First-principles data

We ran DFT-r2SCAN on Nb$_3$GeB [Cmcm] and found that its free-carrier plasma frequency is 2.88 eV, its RMS Fermi velocity is 3.95 ×10⁵ m/s, its bulk resistivity × electron mean free path is 25.0 ×10⁻¹⁶ Ω m², its ħω_p,min is 2.74 eV, its maximum plasma frequency is 2.98 eV and its ρ$_{0λ}$ along the best axis is 23.8 ×10⁻¹⁶ Ω m².
When In$_2$O$_5$As [P$\bar{1}$] is calculated with DFT-r2SCAN, the B/G is 1.96, the speed of longitudinal sound waves is 5.04 km/s, the transverse wave speed c$_T$ is 2.78 km/s, the average speed of sound is 3.09 km/s, the T$_D$ is 389 K and the minimum phonon thermal conductivity is 1.1 W m⁻¹ K⁻¹.